Calculated properties

Calculations on a freestanding 0.43 nm (111) film of IrAl in Pm-3m (5 atomic layers, Al-terminated on both sides, T = 300 K, transport along [1-21]) with RPBE on rescaled r2SCAN geometries (remark: not checked against measurements) yield a ballistic conductance per width of 3.39 G₀/nm, a ballistic conductance per cross-sectional area of 0.601 ×10¹⁵ S/m², a ratio to the bulk's ballistic conductance per area of 1.84 and a ratio to the bulk's conductivity (at the same constant relaxation time) of 0.930.
With r2SCAN molecular dynamics, we obtain for a recoiling Sb atom in AlSb in F-43m (bonded to 4 Al, 144-atom cell at 0 K, kicked along [-0.2 -1 -0.57], 29° from pointing at a bonded neighbour, on a line that passes 1.3 Å from the Al atom 2.3 Å ahead, one trajectory after a recoil of 17.2 eV) a potential energy over the perfect crystal's (at 75.99 fs) of 9.82 eV, a potential energy over the perfect crystal's (at 117.63 fs) of 12.21 eV, a potential energy over the perfect crystal's (at 171.2 fs) of 13.79 eV, a potential energy over the perfect crystal's (at 258.86 fs) of 13.44 eV, a potential energy over the perfect crystal's (at 385.47 fs) of 10.68 eV and a potential energy over the perfect crystal's (at 577.49 fs) of 10.10 eV.
Calculations on H interstitial defect in a low-density amorphous InGaZnO4 network (5.24 g cm⁻³) (168-atom supercell, sample 8) with HSE06 + transition-state theory with r2SCAN prefactors (remark: a learned potential made the glass; the activation energy is too high, to judge by measurements) yield an activation energy of the defect's diffusivity (charge +1, 100 to 400 °C) of 1.24 eV and a log10 of the diffusivity's Arrhenius prefactor in cm²/s (charge +1, 100 to 400 °C) of -2.6.
With r2SCAN, we obtain for interstitial O in Ti2AlN in P63/mmc (p(H2O) = p(H2) = 1 bar, assuming no compound formation) (remark: not checked against measurements; beyond the dilute limit, so only a formal value) a log10 of the solubility in O atoms per host atom (100 °C) of 17.3, a log10 of the solubility in O atoms per host atom (400 °C) of 8.4 and a log10 of the solubility in O atoms per host atom (800 °C) of 4.4.
Calculations on a shorted FeCAP made of (111)-oriented Pca21 Hf0.5Zr0.5O2 and Ru(0001) electrodes (6 cation planes thick, ordered alloy, hcp Ru strained to fit the film, abrupt single-domain model, polarization relative to cubic fluorite, Ta replacing the metal in the top electrode's first plane, P pointing away from the top interface) with r2SCAN+rVV10 (remark: not checked against measurements; an electrode reconstructed) yield an out-of-plane polarization in the film's middle as a share of the bulk's of 127 %.
With HSE06 on r2SCAN geometries, we obtain for an In atom (bonded to 6 O; 3.35 Å from the defect) at interstitial H (charge -1; as H on metal; nearest metals Zn at 1.9 Å, In at 1.9 Å, In at 2.1 Å, In at 3.1 Å and In at 3.2 Å) in a-InGaZnO (In:Ga:Zn = 3:1:1) (remark: such values missed their lab check, which had only other elements; a learned potential made the glass; usually not the lowest form at this charge; includes a lasting rearrangement of the glass; the sign means little, as η is near 1) a quadrupole coupling C_Q of ¹¹⁵In of 160 MHz.
Calculations on the gas-phase dissociative ionization e⁻ + Mg(OH)(acac) → Mg(acac) + OH⁺ + 2 e⁻ (acac: acetylacetonato) with B2GP-PLYP-D3(BJ)//ωB97X-D3(BJ) (remark: not checked against measurements) yield a thermochemical threshold energy at 0 K of 17.81 eV.
With RPBE on rescaled r2SCAN geometries, we obtain for a free-standing 0.66 nm thick (100) film of CoSi in P213 (12 atomic layers, both faces Co/Si-terminated and cut 0.87 Å above the next Co/Si layer, with 5.2 Cl atoms/nm² adsorbed in an ordered layer on the top face) (remark: this method missed its lab check on elements' work functions) a work function (mean of the top and bottom faces) of 4.78 eV.
With PBEsol, we obtain for TiO2 in P42/mnm (rutile-type structure, in tension along [110], other stresses relaxed) (remark: past the first instability in r2SCAN) a true tensile stress (at 1% tensile strain) of 3.95 GPa, a true tensile stress (at 2.5% tensile strain) of 9.35 GPa, a true tensile stress (at 5% tensile strain) of 17.0 GPa, a true tensile stress (at 7.5% tensile strain) of 22.7 GPa, a true tensile stress (at 10% tensile strain) of 26.4 GPa and a true tensile stress (at 12.5% tensile strain) of 28.3 GPa.
With r2SCAN, we obtain for an excess Co atom in non-crystalline La2O3 (net charge +1, mean of the cells) (remark: not checked against measurements; a learned potential made the glass; the glass settles at the lowest site, which raises the barrier; a lower path may be missing) a barrier to migrate 10 Å from its lowest site of 2.80 eV.
With harmonic transition-state theory on r2SCAN+rVV10//rev-vdW-DF2, we obtain for the reaction CHCOH* → CHCO* + H* on Rh(100) (remark: the same calculation in rev-vdW-DF2 missed its lab check on barriers) a log10 of the forward rate constant in s⁻¹ (200 °C) of 3.5, a log10 of the forward rate constant in s⁻¹ (300 °C) of 5.3, a log10 of the forward rate constant in s⁻¹ (400 °C) of 6.5, a log10 of the backward rate constant in s⁻¹ (300 °C, per site at unit coverages) of 4.1 and a log10 of the reaction probability per collision from the gas (300 °C) of 0.0.
With DD-r2SCAN, we obtain for Fe at the Si position in 4H-carborundum (hexagonal Si site, spin moment 4 μB in charge state 0 and 5 μB in charge state -1) (remark: such values missed their lab check) an emission width at 0 K (electron capture at charge 0) of 0.37 eV and an emission width at 0 K (hole capture at charge -1) of 0.35 eV.
Calculations on C at the O position paired with an O vacancy in α-aluminium oxide in R-3c (total magnetic moment 1 μB for q = +1 and 0 μB for q = 0, metastable configuration at q = +1) with HSE06 (remark: such energies were too low in their lab check) yield a vertical emission energy if radiative (electron capture at charge +1) of 2.89 eV, a vertical photoionization energy (electron release from charge 0) of 5.42 eV, a vertical emission energy if radiative (hole capture at charge 0) of 2.70 eV and a vertical photoionization energy (hole release from charge +1) of 5.22 eV.
Calculations on Gd:Hf0.5Zr0.5O2 in the antipolar Pbca phase, 12.5 cation% Gd, with compensating V_O on 3.12% of O sites (in-plane cell vectors of the polar phase's (001) plane scaled by -2% biaxial strain, own orientation of lowest energy, one special quasi-random Hf14Zr14Gd4O62 cell) with PBEsol (remark: not checked against measurements; 4f levels left out) yield a calculated band gap (counting any defect levels) of 3.76 eV.
Calculations on the reaction Si-H* + Y(MeCp)3 → Si-Y(MeCp)2* + MeCpH (ligand exchange on a hydrogen-ended surface) on Si(100)-(2×1), with one H on each dimer atom (1.18 nm² cell) with r2SCAN+rVV10 yield a length of the new Y-Si bond in the product of 3.02 Å.
With rev-vdW-DF2, we obtain for the reaction Co(acac)2* + H* → Co(acac)* + Hacac* on Si-terminated CoSi2(111) precovered with 8.1 H per nm² (1.49 nm² cell, Hacac: acetylacetone (enol), acac: acetylacetonate) (remark: the layer has a lower arrangement that the search missed; the barrier may be too high, as the path starts above the reactants' lowest state; DFT didn't follow the whole path) a Co-O distance in the transition state (breaking bond) of 1.99 Å, a O-H distance in the transition state (forming bond) of 1.28 Å, a magnitude of the transition state's imaginary frequency (rigid slab) of 942 cm-1, a net Bader charge on the adsorbate in the transition state of -1.28 e and a zero-point correction to the forward barrier of -0.07 eV.
Calculations on Lu on Hf's site next to Sn on Hf's site in monoclinic HfO2 in P21/c (charge +1, spin 1, about C1 symmetry, nucleus: Lu with 7 O at 2.19 to 2.38 Å, part of the defect, 2.23 Å from the atom with the most spin) with r2SCAN on HSE06 geometries yield a net spin on the atom (in its Voronoi cell) of 0.019 electrons.
Calculations on SiCl3* on Si-terminated IrSi(011) (b < a < c) at a preadsorbed P coverage of 10.2 nm⁻² (surface cell area 1.57 nm²) with r2SCAN+rVV10//rev-vdW-DF2 (remark: the same calculation in rev-vdW-DF2 missed its lab check on clean surfaces; the surface itself rearranges; an adsorbed state may be short-lived) yield a formation energy (against HCl(g), SiH4(g) and H2(g)) of -3.14 eV and a change in adsorption energy from the clean surface (positive if weaker) of 1.08 eV.
With r2SCAN+rVV10, we obtain for the etch step HCl(g) → Cl (on 2 Zr) + H (on 1 O), with the surface's O-Zr formed (HCl splitting its H-Cl bond, starting over Zr and O) on clean m-ZrO2 (001) surface (1.07 nm² surface cell) (remark: the surface is metastable, as it has a lower form) a highest occupied level of the slab (before the step, relative to vacuum) of -7.34 eV, a lowest unoccupied level of the slab (before the step, relative to vacuum) of -3.37 eV and a change in the cell's outward dipole (with the products adsorbed, from the surface before the step) of -0.11 e Å.
With PBEsol ΔSCF on r2SCAN+rVV10 geometries, we obtain for a surface O atom (bonded to 2 La, and to Zr of the adsorbate; 0.2 Å below the adsorbate-free surface's top heavy atom; one of 2 alike) beside the adsorbed product of the step O-H* + O-Zr(NEtMe)3* → (O)2Zr(NEtMe)2* + HNEtMe (earlier: Zr(NEtMe)4 binds at O-H and loses NEtMe as HNEtMe) on hydroxylated hexagonal La2O3(0001) surface at a coverage of 10.0 OH nm⁻² (adsorbate coverage of 0.83 per nm²) (remark: its lab check passed, but had no case like this; one of several forms of this termination; the surface is metastable, as it has a lower form; the product may have lower forms; a little less sure, as it converged slowly) a core-level O 1s binding energy (from the vacuum level of the adsorbate-free surface, calibrated to one measured line) of 532.62 eV.
With r2SCAN, we obtain for diffusion of the interstitial H along the coincidence interface of Al3Sc(111) with N-terminated TiN(111) (1:4 heterointerface supercell, azimuthal angle 0°, misfit strain of -3.4% and -3.4% accommodated in TiN) (remark: this method missed its lab check; an idealized interface) a segregation energy from the same defect in bulk Al3Sc (negative if bound) of -0.90 eV.
With r2SCAN, we obtain for a Zn atom (neighbours O at 1.93, 1.93, 2.05 and 2.25 Å; nearest metal Ga at 3.03 Å; 3.75 Å from the defect) at interstitial H (charge +1; as a hydroxyl; nearest metals Ga at 2.5 Å, Ga at 2.6 Å, Ga at 2.7 Å, Zn at 2.9 Å and Ga at 2.9 Å) in amorphous Ga-Zn oxide (Ga:Zn = 2:1) (remark: such values missed their lab check; a learned potential made the glass; includes a lasting rearrangement of the glass; the sign means little, as η is near 1) a quadrupole coupling C_Q of ⁶⁷Zn of -29.2 MHz and a field-gradient asymmetry η of 0.99.
Calculations on water attack that cleaves the Sn–N bond of the oxidized tin nitride surface model SnF3-NHSn(OH)3 in an aqueous medium (hydrolyzed in pure water, 3 more waters included explicitly) with ωB97M-V/SMD//B3LYP-D4 (remark: this method missed its lab check; the metal has fewer neighbors than in many solids, so may react far more easily than its film; the metal may hold too few waters; ωB97M-V's barriers on metals are below measured ones; forms with a further bridge, which can be much lower, were left out) yield a Gibbs energy barrier at 25 °C (largest rise from the reactants or any minimum reached first) of 84.0 kJ/mol and a log10 of the Eyring rate per bond in s⁻¹ (25 °C, in pure water) of -1.9.
With HISS, we obtain for an O vacancy with added OH near the interface of nitrided SiO2 on the polar faces of 4H-SiC (0.9 Å into the amorphous SiO2 from interface 1, the Si face, (0001), of 4H-SiC against nitrided SiO2) (remark: one site in one model; a lower structure may be missing; not checked against measurements) a passivation reaction energy (negative if exothermic) exchanging atoms with H2 molecules and O2 molecules (Fermi level at mid-gap of 4H-SiC) of -4.86 eV and a passivation reaction energy (negative if exothermic) from H2O, releasing 1/2 H2 (Fermi level at mid-gap of 4H-SiC) of -2.10 eV.